DFT results

Calculations on ordered Na0.5Li0.5BO2 [I-4] (I-4 order with 100% unlike pairs) with PBE yield a volume per atom of 8.1 Å3/atom.